| Compound | Space group | Case | Functional | Remark | Substitution energy [eV] |
|---|---|---|---|---|---|
| YMo2Si2C | P4/mmm | Ga substituting for Si, 1 in 16 | LDA | doubtful: it includes the strain energy of another functional's geometry | 0.28 |
| monoclinic indium gallium antimonide In4Ga3Sb7 | No. 8 | In-site Zn (ZnIn) (site 1 of 4), 1 in 12 | GGA-PBEsol | - | 0.20 |
| hexagonal tungsten molybdenum nitride WMo4N5 | No. 187 | N-site C (CN) (site 3 of 3), 1 in 20 | LDA | doubtful: it includes the strain energy of another functional's geometry | 0.85 |
| trigonal intermetallic Pt2In3 | No. 164 | In-site Pb (PbIn) (6-fold site), 1 in 18 | r2SCAN+SOC | doubtful: it includes the strain energy of another functional's geometry | 1.38 |
| hexagonal niobium telluride Nb3Te4 | No. 176 | Nb-site Pb (PbNb), 1 in 12 | MS-B86bl | doubtful: it includes the strain energy of another functional's geometry | 2.51 |
| Cu5In | P-62m | Sn substituting for In, 1 in 6 | r2SCAN+SOC | doubtful: it includes the strain energy of another functional's geometry | 0.22 |
| half-Heusler HfRhAs | - | Hf-site Y (YHf), 1 in 8 | MACE-MPA-0 (machine-learned potential) | - | -0.18 |
| wolframite-type magnesium tungsten oxide | No. 13 | W-site In (InW), 1 in 4 | HSE | doubtful: it includes the strain energy of another functional's geometry | 9.58 |
| W3Mo2S7Se3 | Cm | N substituting for S (site 5 of 7), 1 in 14 | LDA | doubtful: it includes the strain energy of another functional's geometry | 1.14 |
| Ta2AlC MAX phase | No. 194 | Al-site Co (CoAl), 1 in 8 | GGA-PBEsol | - | 1.50 |
| orthorhombic intermetallic Pd3Ag | No. 65 | Pd-site Cd (CdPd) (next to 4 Ag and 8 Pd), 1 in 27 | HSE | - | -1.37 |
| Sr4Pt3P | Pmm2 | Na substituting for Sr (next to 4 P and 3 Pt), 1 in 16 | GGA-PBEsol | - | 1.11 |
| orthorhombic tin silicide SnSi4 | No. 44 | Sn-site In (InSn), 1 in 10 | r²SCAN | - | 0.44 |
| cubic zirconium monocarbide | - | Zr-site Ce (CeZr), 1 in 16 | HSE | - | 2.04 |
| half-Heusler VCoGe | - | Ge-site P (P_{Ge}), 1 in 8 | r2SCAN+rVV10 | - | -0.59 |
| monoclinic cesium titanium selenide CsTi5Se8 | No. 12 | Se-site As (AsSe) (site 3 of 4), 1 in 16 | r²SCAN | - | 1.28 |
| ScFeGa3 | Pm-3m | Si substituting for Ga (10-fold site), 1 in 18 | SevenNet-l3i5 (machine-learned potential) | - | -0.33 |
| monoclinic barium iridium oxide Ba2Ir3O8 | No. 12 | O-site Cl (ClO) (site 2 of 3), 1 in 16 | HSE | - | 0.71 |
| B2 TiRu | No. 221 | Ru-site Hf (HfRu), 1 in 16 | r²SCAN | - | 3.09 |
| V2Pd3 | I4/mmm | Ni substituting for Pd (next to 4 Pd and 8 V), 1 in 15 | r2SCAN+rVV10 | doubtful: it includes the strain energy of another functional's geometry | 0.24 |
| rhombohedral Ge5Si | No. 155 | Si-site C (CSi), 1 in 8 | GGA-PBEsol | - | 1.88 |
| rhombohedral lanthanum yttrium antimonide La5Y3Sb8 | No. 166 | Y-site Sc (ScY), 1 in 6 | HSE | doubtful: it includes the strain energy of another functional's geometry | 0.80 |
| rhombohedral Ti6NO | No. 148 | O-site F (FO), 1 in 4 | r²SCAN | - | 2.09 |
| monoclinic intermetallic Ca2Mg9La | No. 12 | Mg-site Cu (CuMg) (site 3 of 3), 1 in 27 | SOGGA11 | doubtful: it includes the strain energy of another functional's geometry | 0.16 |